Be3La2AsP3 [P-6m2] by PBE (remark: doubtful: the cell and its end members may not have kept one structure) → E_mix (ref. Be₃La₂P₄ and Be₃La₂As₄, both P6̄m2) 0.532 meV per atom
Be₃La₂As₃P [Amm2, orthorhombic] by PBE (remark: doubtful: the cell and its end members may not have kept one structure) → E_mix (ref. Be₃La₂P₄ and Be₃La₂As₄, both P6̄m2) 0.165 meV per atom